According to GGA-PBE, TiZr₂HfSi₄ in Pm (-1% strain applied along the [001] axis) has a cell parameter a of 6.910 Å, a unit-cell edge length b of 3.770 Å, a cell length c of 10.35 Å, a mass density of 6.421 g/cc, an average distance from each atom to its closest neighbor of 2.566 Å and a minimum first-shell coordination distance d_min of Hf of 2.648 Å.